lithium hexafluoroaurate [R$\bar{3}$, rhombohedral], (0001) in-plane biaxial strain of -1.6% by LDA → volume 10 Å³/atom
CdSiN$_2$ [P3m1, trigonal] by PET-OMAD-S (machine-learned potential) → shear modulus (Hill average) 67.01 GPa, Young's modulus (Hill average) 175.8 GPa, elastic constant C11 232.0 GPa, elastic constant C12 101.9 GPa, elastic constant C13 91.86 GPa, elastic constant C33 393.0 GPa